## surface dissociation step COH* + * → CO* + H* on Si/Ti-terminated Ti₅Si₃(0001)
rev-vdW-DF2 results
remark: not checked against measurements; the program warned about an electronic state
reaction energy (each species adsorbed separately): -2.07 eV

## the reaction SiBrCl2* → SiCl2* + Br* on Si-terminated HfSi(210) (axes b < c < a)
optB88-vdW//rev-vdW-DF2 results
remark: not checked against measurements
reaction energy (each species adsorbed separately): -0.31 eV

## reaction Si2H6* → 2 SiH3* on Si-terminated IrSi(011) (axes b < a < c) precovered with 4.4 PF3 per nm², 1.57 nm² cell
r2SCAN+rVV10//rev-vdW-DF2 results
remark: not checked against measurements; an adsorbed state may be short-lived
reaction energy (each species adsorbed separately): -1.37 eV

## H/Ge(001)-(2×1), H-covered everywhere but the reaction site, reaction AsH2* + H* → AsH* + H2(g) (elimination from an adsorbed fragment; the group's H leaves with the other site's H) at the two atoms of one dimer (Ge-AsH2 and Ge-H), 2.56 nm² cell
RPBE//r2SCAN+rVV10 results
remark: not checked against measurements
reaction energy (to the separated products, at the best site found): 0.66 eV

## amorphous WO3, reaction W-O + H2O → W-OH + H-O of one molecule with one W-O bond, at one 1.76 Å bond picked for a low transition state, with the attacked W bonded to 5 O, and the leaving O to 2 W at an angle of 126° to the bond
r2SCAN on r2SCAN+rVV10 geometries results
remark: the same calculation in r2SCAN+rVV10 missed its lab check on reaction energies; a learned potential made the glass; other bonds change too; its cells are open ones, with large voids; the search is unsure in glasses with a metal
reaction energy (from the free gas and the empty glass, negative if favourable): -1.04 eV

## fluorinated (-111) facet of m-ZrO₂ carrying 18.0 F per square nanometre, ligand transfer F* + SiCl(CH3)3 → Cl* + SiF(CH3)3, which hands Cl to a top Zr atom (originally bonded to 5 F and 3 O), 1.33 nm² cell
r2SCAN+rVV10 results
remark: not checked against measurements; other bonds change too; the product has a lower form; the starting site has a lower form; the surface is metastable, as it has a lower form
reaction energy (from the separated reactants to the separated products): 0.80 eV
desorption energy of the gaseous product: 1.38 eV

## reaction Al(N(CH₃)₂)2(Cp)* → Al(N(CH₃)₂)2* + (Cp)* on Al-terminated Ni₂Al₃(10-11)
RPBE//rev-vdW-DF2 results
remark: this method puts whole depositions too far uphill; an adsorbate's ring lies on the surface, and has nearly left its metal
reaction energy (each species adsorbed separately): -0.55 eV

## the reaction Mo(NH3)(CO)4* → Mo(CO)4* + NH3* on Mo/N-terminated β-Mo2N(001)
rev-vdW-DF2 results
remark: this method puts whole depositions too far uphill; a bond is so stretched that an adsorbate may be little more than its pieces; a ligand is bound by another atom than usual; the program warned about an electronic state
reaction energy (each species adsorbed separately): 0.09 eV

## pristine α-Al₂O₃(0001), reaction BCl3 → BCl2* + Cl* (dissociative adsorption), 1.37 nm² cell
RPBE//r2SCAN+rVV10 results
remark: not checked against measurements; the product has a lower form
reaction energy (from the separated reactants to the product): -1.39 eV

## dissociation of adsorbed CH₃CH₂OH into adsorbed CH₂CH₂OH and H on Ir(111) at an EtCp precoverage of 1.9 nm⁻², 1.61 nm² cell
RPBE//rev-vdW-DF2 results
remark: not checked against measurements
reaction energy (each species adsorbed separately): 0.22 eV

## SiHCl₂–H bond-breaking step SiH₂Cl₂* → SiHCl₂* + H* on Si-terminated CoSi₂(111) with 3.6 CO nm⁻² preadsorbed, 1.12 nm² cell
optB88-vdW//rev-vdW-DF2 results
remark: not checked against measurements
reaction energy (each species adsorbed separately): -0.33 eV

## the reaction CH3N(CH3)CH2CH(O)N(CH3)CH3* → CH3N(CH3)CH(O)CHN(CH3)CH3* + H* on Co(0001)
RPBE//rev-vdW-DF2 results
remark: not checked against measurements
reaction energy (each species adsorbed separately): 0.74 eV

## surface reaction Al(CH₃)₃Cl* + RuCl₃* ⟶ Al(CH₃)₂Cl* + Ru(CH₃)Cl₃* on the Al/Ru-terminated RuAl(110) slab
r2SCAN+rVV10//rev-vdW-DF2 results
remark: this method puts whole depositions too far uphill; the slab's lower magnetic state isn't used
reaction energy (each species adsorbed separately): -1.76 eV

## otherwise clean 2×1 surface of fully strained Si₀.₅Ge₀.₅(001) on Si, in-plane strain −2.0%, reaction BCl* → B* + Cl* (decomposition of an adsorbed fragment; the group's Cl moves to a surface Si atom that is two bonds from its site) bridging the two atoms of one dimer (Si and Si), 2.36 nm² cell
rev-vdW-DF2//r2SCAN+rVV10 results
remark: not checked against measurements; one random arrangement of the alloy
reaction energy: 0.39 eV

## β-Si3N4(0001) with 6.0 NH2 and 6.0 NH per nm², reaction N-H* + N-Sn(NMe2)3* → (N)2Sn(NMe2)2* + HNMe2 (later ligand exchange; following N-H* + Sn(NMe2)4 → N-Sn(NMe2)3* + HNMe2; the grafted Sn is bonded to one NH of the surface), 1.50 nm² cell
RPBE//r2SCAN+rVV10 results
remark: not checked against measurements
reaction energy (to the separated products, at the best site found): 0.01 eV

## (111)-oriented bixbyite In₂O₃ with a clean surface, ligand transfer O* + SOF2 → O-SOF* + F*, which hands F to a top In atom (originally bonded to 5 O), 1.78 nm² cell
HSE06-D3(BJ)//r2SCAN+rVV10 results
remark: not checked against measurements; a halogen has also taken the site of a surface O
reaction energy (from the separated reactants to the product, at the best site found): -2.17 eV

## Si₄O₅N₂ in the amorphous state, reaction Si-O + HCl → Si-Cl + H-O of one molecule with one Si-O bond, at one 1.62 Å bond picked as typical, with the attacked Si bonded to 3 O and 1 N, and the leaving O to 2 Si at an angle of 124° to the bond
PBE0-D3(BJ) on r2SCAN+rVV10 geometries results
remark: the same calculation in r2SCAN+rVV10 missed its lab check on reaction energies; a learned potential made the glass; the attacked bond doesn't fully break
reaction energy (from the free gas and the empty glass, negative if favourable): 1.55 eV

## reaction N2H4* → 2 NH2* on Ru(0001) precovered with 1.3 hfac per nm², 1.59 nm² cell, hfac: hexafluoroacetylacetonate
rev-vdW-DF2 results
remark: not checked against measurements
reaction energy (each species adsorbed separately): -1.00 eV

## Y₂Si₂O₇ in the amorphous state, reaction Si-O + HF → Si-F + H-O of one molecule with one Si-O bond, at one 1.64 Å bond picked as typical, with the attacked Si bonded to 4 O, and the leaving O to 2 Si at an angle of 134° to the bond
rev-vdW-DF2 on r2SCAN+rVV10 geometries results
remark: the same calculation in r2SCAN+rVV10 missed its lab check on reaction energies; a learned potential made the glass; the search is unsure in glasses with a metal
reaction energy (from the free gas and the empty glass, negative if favourable): 0.77 eV

## reaction ZrCp2Cl* + Al(CH3)3Cl* → Zr(CH3)Cp2Cl* + Al(CH3)2Cl* on Al-terminated D023-ZrAl3(110)
rev-vdW-DF2 results
remark: this method puts whole depositions too far uphill
reaction energy (each species adsorbed separately): -0.05 eV

## reaction ScBr* + H* → Sc* + HBr* on Sc/Si-terminated ScSi(010) (axes c < a < b)
RPBE//rev-vdW-DF2 results
remark: this method puts whole depositions too far uphill
reaction energy (each species adsorbed separately): 3.12 eV

## α-cristobalite SiO₂(101) with a single-silanol surface concentration of 4.9 × 10¹⁴ cm⁻², reaction O-GaMe2* + AcOH → O-GaMe(OAc)* + CH4 (co-reactant's ligand exchange; following O-H* + GaMe3 → O-GaMe2* + CH4; the grafted Ga is bonded to one O and one OH of the surface), 1.63 nm² cell
HSE06-D3(BJ)//r2SCAN+rVV10 with a ωB97M-V cluster correction results
remark: not checked against measurements
reaction energy (from the separated reactants to the separated products): -1.33 eV
reaction energy (from the separated reactants to the adsorbed products, before desorption): -1.15 eV

## reaction Rh(MeCp)* + O* → Rh(cyclo[C(CH2)CHCHCHCH])* + OH* on Rh(100)
r2SCAN+rVV10//rev-vdW-DF2 results
remark: this method puts whole depositions too far uphill; a ligand is bound by another atom than usual; an adsorbate's ring lies on the surface, and has nearly left its metal
reaction energy (each species adsorbed separately): -0.47 eV

## clean w-ZnO(10-10), etch step (*F)(*O)3ZnF → the surface without it + ZnF2(g) (ZnF2 leaving; once the site has reacted with 2 HF), 1.34 nm² cell
rev-vdW-DF2//r2SCAN+rVV10 results
remark: not checked against measurements; it's only for a move to another site
reaction energy (to the adsorbed products, before desorption): 1.61 eV